crystal	space group	system	theory	remark	substitution energy [eV]
w-BN	P63mc	O substituting for N, 1 in 18	PBE+D3	doubtful: it includes the strain energy of another functional's geometry	3.32
B11 AgZr	-	indium substituting for silver, site fraction 1/16	WC	doubtful: it includes the strain energy of another functional's geometry	0.09